{"compound": "gas-phase reaction TiCl3(NHMe) → TiHCl3 + HN=CH2", "method": "PBE0-D3(BJ)", "absolute value of the TS imaginary frequency [cm-1]": 255, "C-H distance of the breaking bond at the TS [Å]": 2.104, "Ti-N distance of the breaking bond at the TS [Å]": 2.212, "d(Ti-H) of the forming bond in the transition state [Å]": 1.697}
{"compound": "gas-phase reaction MoCpEt(CO)3 + NH3 → MoEt(NH2)(CO)3 + CpH", "method": "PBE0-D3(BJ)", "absolute value of the TS imaginary frequency [cm-1]": 761, "N-H distance of the breaking bond at the TS [Å]": 1.547, "Mo-C distance of the breaking bond at the TS [Å]": 3.524, "d(C-H) of the forming bond in the transition state [Å]": 1.253, "d(Mo-N) of the forming bond in the transition state [Å]": 2.130}
{"compound": "gas-phase reaction B(OEt)3 → BH(OEt)2 + MeCHO", "method": "PBE0-D3(BJ)", "absolute value of the TS imaginary frequency [cm-1]": 642, "C-H distance of the breaking bond at the TS [Å]": 1.664, "B-O distance of the breaking bond at the TS [Å]": 1.822, "d(B-H) of the forming bond in the transition state [Å]": 1.281}
{"compound": "gas-phase reaction Sc(NEtMe)3 + NH3 → Sc(NH2)(NEtMe)2 + HNEtMe", "method": "PBE0-D3(BJ)", "absolute value of the TS imaginary frequency [cm-1]": 1272, "N-H distance of the breaking bond at the TS [Å]": 1.276, "Sc-N distance of the breaking bond at the TS [Å]": 2.174, "d(N-H) of the forming bond in the transition state [Å]": 1.359, "d(Sc-N) of the forming bond in the transition state [Å]": 2.214}
{"compound": "the gas-phase reaction AlMe3 + HF → AlMe2F + CH4", "method": "PBE0-D3(BJ)", "absolute value of the TS imaginary frequency [cm-1]": 324, "F-H distance of the breaking bond at the TS [Å]": 1.021, "Al-C distance of the breaking bond at the TS [Å]": 2.062, "d(C-H) of the forming bond in the transition state [Å]": 1.657, "d(Al-F) of the forming bond in the transition state [Å]": 2.004}
{"compound": "gas-phase reaction Nb(OEt)5 + H2 → NbH(OEt)4 + EtOH", "method": "PBE0-D3(BJ)", "absolute value of the TS imaginary frequency [cm-1]": 1114, "d‡(H···H), breaking bond [Å]": 1.002, "Nb-O distance of the breaking bond at the TS [Å]": 2.192, "d(O-H) of the forming bond in the transition state [Å]": 1.257, "d(Nb-H) of the forming bond in the transition state [Å]": 2.047}
{"compound": "the gas-phase reaction Hf(NMe2)3(OiPr) → Hf(NMe2)3(OH) + propene", "method": "PBE0-D3(BJ)", "absolute value of the TS imaginary frequency [cm-1]": 1896, "C-H distance of the breaking bond at the TS [Å]": 1.327, "O-C distance of the breaking bond at the TS [Å]": 1.990, "d(O-H) of the forming bond in the transition state [Å]": 1.326}
{"compound": "gas-phase reaction ZrCp2Me2 + HF → ZrCpMe2F + CpH", "method": "PBE0-D3(BJ)", "absolute value of the TS imaginary frequency [cm-1]": 671, "F-H distance of the breaking bond at the TS [Å]": 1.138, "Zr-C distance of the breaking bond at the TS [Å]": 3.674, "d(C-H) of the forming bond in the transition state [Å]": 1.427, "d(Zr-F) of the forming bond in the transition state [Å]": 2.167}
{"compound": "gas-phase reaction Sr(OiPr)2 → SrH(OiPr) + Me2CO", "method": "ωB97M-V", "absolute value of the TS imaginary frequency [cm-1]": 126, "C-H distance of the breaking bond at the TS [Å]": 2.494, "Sr-O distance of the breaking bond at the TS [Å]": 2.466, "d(Sr-H) of the forming bond in the transition state [Å]": 2.265}
{"compound": "gas-phase reaction InH2(NH2) → InH + NH3", "method": "PBE0-D3(BJ)", "absolute value of the TS imaginary frequency [cm-1]": 1325, "In-H distance of the breaking bond at the TS [Å]": 1.779, "In-N distance of the breaking bond at the TS [Å]": 2.208, "d(N-H) of the forming bond in the transition state [Å]": 1.624}
{"compound": "the gas-phase reaction SnCl3(StBu) → SnCl3(SH) + Me2C=CH2", "method": "PBE0-D3(BJ)", "absolute value of the TS imaginary frequency [cm-1]": 556, "C-H distance of the breaking bond at the TS [Å]": 1.161, "S-C distance of the breaking bond at the TS [Å]": 3.100, "d(S-H) of the forming bond in the transition state [Å]": 2.172}
{"compound": "the gas-phase reaction Zr(NMe2)3(OEt) → ZrH(NMe2)3 + MeCHO", "method": "PBE0-D3(BJ)", "absolute value of the TS imaginary frequency [cm-1]": 182, "C-H distance of the breaking bond at the TS [Å]": 2.598, "Zr-O distance of the breaking bond at the TS [Å]": 2.483, "d(Zr-H) of the forming bond in the transition state [Å]": 1.921}
{"compound": "gas-phase reaction SiH3(NHEt) → SiH4 + HN=CHMe", "method": "PBE0-D3(BJ)", "absolute value of the TS imaginary frequency [cm-1]": 893, "C-H distance of the breaking bond at the TS [Å]": 1.814, "Si-N distance of the breaking bond at the TS [Å]": 1.914, "d(Si-H) of the forming bond in the transition state [Å]": 1.617}
{"compound": "the gas-phase reaction Mo(NEtMe)5 → Mo(NHMe)(NEtMe)4 + C2H4", "method": "PBE0-D3(BJ)", "absolute value of the TS imaginary frequency [cm-1]": 1073, "C-H distance of the breaking bond at the TS [Å]": 1.675, "N-C distance of the breaking bond at the TS [Å]": 1.565, "d(N-H) of the forming bond in the transition state [Å]": 1.150}
{"compound": "the gas-phase reaction Ru(acac)2(cod) + H2 → RuH(acac)(cod) + Hacac", "system": "acac: acetylacetonato, cod: 1,5-cyclooctadiene", "method": "ωB97M-V", "absolute value of the TS imaginary frequency [cm-1]": 518, "d‡(H···H), breaking bond [Å]": 0.907, "Ru-O distance of the breaking bond at the TS [Å]": 3.252, "d(O-H) of the forming bond in the transition state [Å]": 1.458, "d(Ru-H) of the forming bond in the transition state [Å]": 1.670}
{"compound": "the gas-phase reaction CdMe2 + NH3 → CdMe(NH2) + CH4", "method": "PBE0-D3(BJ)", "remark": "a structure keeps a stray imaginary mode", "absolute value of the TS imaginary frequency [cm-1]": 1523, "N-H distance of the breaking bond at the TS [Å]": 1.282, "Cd-C distance of the breaking bond at the TS [Å]": 2.530, "d(C-H) of the forming bond in the transition state [Å]": 1.459, "d(Cd-N) of the forming bond in the transition state [Å]": 2.197}